Simulation summary

According to r²SCAN+rVV10, trigonal Hf₂WSe₂Te₄ (space group P3m1) has a calculated density of 8.290 g/cm^3, a mean nearest-neighbour distance of 2.758 Å, a unit-cell parameter a of 3.750 Å and a mean W-site bond distance (CN = 6) of 2.758 Å. At the r2SCAN level, monoclinic Tl₂TeSeO₆F₂ (space group Pm) shows a calculated density of 6.216 g/cm^3, a mean nearest-neighbour distance of 1.934 Å, a unit-cell parameter a of 4.486 Å, a unit-cell edge length b of 7.086 Å, a length of lattice vector c of 6.376 Å and a conventional unit-cell parameter β of 99.03 degrees. According to r2SCAN, orthorhombic TaTi₃Co₂ (space group Fmm2) has a calculated density of 8.277 g/cm^3, a mean nearest-neighbour distance of 2.527 Å, an average bond length from Ta to its 15 closest atoms of 2.941 Å and an average bond length from Ti to its 15 closest atoms of 2.939 Å. At the r2SCAN level, cubic Ca₂AuP (space group Fm-3m) shows a calculated density of 5.658 g/cm^3, a mean nearest-neighbour distance of 3.085 Å, a unit-cell parameter a of 7.125 Å and a mean P-site bond distance (CN = 8) of 3.085 Å.